Computed values

wurtzite gallium nitride, vacancy–indium defect pair (V_{Ga}–In_{Ga}), net spin 1 μB at charge -2 and 0 μB at charge -3; DD-r2SCAN (remark: such values missed their lab check); free-to-bound emission linewidth at 0 K (hole capture in charge state -3): 0.37 eV